First-principles data

compound & space group & system & theory & remark & result \\
\hline
cadmium zinc tungsten oxide (CdZnW2O8) & P2, monoclinic & +3% axial strain in the [010] direction & DFT-PBEsol & - & average electron effective mass 1.55 mₑ \\
ScBN2 & P3m1, trigonal & - & DFT-PBE & doubtful: the cell is unstable against strain in DFT & elastic stiffness c11 -17640 GPa; elastic stiffness c12 17930 GPa; elastic stiffness c13 140.1 GPa; elastic stiffness c33 392.4 GPa; elastic stiffness c44 -1730 GPa \\
Cd4Te3Se & P-43m & +5.4% shear strain between [001] and [110] & PET-OMAD-S (machine-learned potential) & - & strain energy 5.730 meV atom⁻¹; shear stress τ 1.048 GPa \\
SnZrNb2S8 & P3m1 & - & PBE+D3(BJ) & - & average volume per atom 20.2 Å3/atom \\